Simulation summary

Calculations on CuAs2O6 (space group P-31m) with GGA-PBEsol yield a net magnetization of 0.11 μ_B/atom.